We ran hybrid DFT (HSE06) on Nb3MoWAl (Cm) and found that its calculated band gap Eg is 0.00 eV.
We ran DFT (PBEsol) on PtMn₂Ge (P4/mmm, #123) and found that its DOS within ~0.4 eV of EF is 0.695 states/eV per atom, its DOS spin polarization near EF is -13.81 % and its maximum local spin moment is 2.527 Bohr magnetons.
When Ga₅In₂Sb₇ (Cm, #8) is calculated with DFT (PBEsol), the calculated highest occupied to lowest unoccupied eigenvalue gap is 0.000 eV.
We ran PBEsol+SOC on a Fe substitutional on Ir (site 1 of 2) in Ir₂SrP₂ (P3₂, #145) (1 out of 18) and found that its total spin magnetic moment of the cell is 0.916 Bohr magnetons, its maximum local spin moment is 0.820 Bohr magnetons and its max. abs. orbital moment on a single atom is 0.026 Bohr magnetons.
When a neutral S interstitial in PdSnS4 (C2/m) (36-atom cell, from the pure elements) is calculated with DFT (LDA) (remark: doubtful: it includes the strain energy of another functional's geometry), the formation energy is 0.94 eV.
We ran hybrid DFT (HSE06) on the (100) surface of MgZn3O4 (I4/mmm) (10.6 Å film) and found that its γ_surf is 0.76 J/m2.
When a neutral Cu vacancy in Pt2Cu2Al (R-3m) (35-atom cell) is calculated with HSEsol, the DOS within ~0.4 eV of EF is 0.427 states/eV per atom.
We ran DFT (LDA) on the FeHfGe(001) surface (P4/nmm, #129) (18.7 Å thick film) and found that its DOS within ~0.2 eV of EF is 0.427 states/eV per atom.
When an atomically thin sheet of YI₃ (yttrium iodide) is calculated with DFT (r2SCAN), the ionization potential is 6.91 eV.
We ran DFT (PBEsol) on the Al₃Ga₂As₅(010) surface (Cm, #8) (4.0 Å thick film) and found that its electron affinity is 3.78 eV.
When the (010) surface plane of SrZrO₃ (strontium zirconate) (C2/c, #15) (10.0 Å thick film) is calculated with MS-B86bl, the ionization potential is 4.41 eV.
When the Mn₂V₆Ti(100) surface (C2/m, #12) (13.2 Å thick film) is calculated with DFT (PBEsol), the DOS within ~0.2 eV of EF is 1.176 states/eV per atom.
We ran LDA (VWN) on AuAgPdCr (Pmmm, #47) and found that its DOS within ~0.4 eV of EF is 0.689 states/eV per atom, its DOS spin polarization near EF is 75.99 % and its maximum local spin moment is 3.527 Bohr magnetons.
We ran DFT (r2SCAN) on the (110) surface of MnRh5In4 (P4/mmm) (8.9 Å film) and found that its γ_surf is 1.44 J/m2.
We ran DFT (r2SCAN) on a Ge substitutional on Sn in SnZnAgZr (Pmmm, #47) (1 out of 8) and found that its substitution energy E_sub is -0.09 eV.
When a neutral Ni-on-Ag antisite in NiAgIn4 (P4/mmm) (24-atom cell, from the pure elements) is calculated with DFT (r2SCAN), the formation energy is -0.29 eV.
When TcSi (P213) is calculated with DFT (PBEsol), the DOS within ~0.4 eV of EF is 0.680 states/eV per atom.
When AgMgSr (Fmmm, #69) is calculated with DFT (PBEsol), the volume per atom is 27.5 Å³ per atom.
When Mg7Sc7P2Se12 (P1) (far pair) is calculated with DFT (r2SCAN) (remark: doubtful: the reference from which the result counts may be unsound), the E(pair) − E(isolated defects) is 0.053 eV.
When an Y substitutional on La (next to 1 Ga and 7 Zn) in GaZn₃La₄ (R-3m, #166) (1 out of 16) is calculated with DFT (PBEsol), the DOS within ~0.4 eV of EF is 0.908 states/eV per atom.
When W substituting for Mo in Mo3Pt2N (P4132) (1 in 12) is calculated with DFT (r2SCAN), the lattice parameter a is 6.854 Å, the average bond length at the dopant site (2 nearest neighbors) is 2.140 Å and the ΔV/V (per-atom volumes) is 0.051 %.
We ran r2SCAN+SOC on the BiSn₃Cu₂Au₂(11-20) surface (P3m1, #156) (10.7 Å thick film) (remark: doubtful: it includes the strain energy of another functional's geometry) and found that its γ_surf is 0.69 J/m2.
When a Re substitutional on Si in SiO₂ (silica) (P6₃22, #182) (25% Re doping) is calculated with DFT (r2SCAN), the total spin magnetic moment of the cell is 1 Bohr magnetons.
When the NiRu₄(001) surface (Immm, #71) (6.5 Å thick film) is calculated with HISS, the DOS within ~0.2 eV of EF is 0.566 states/eV per atom.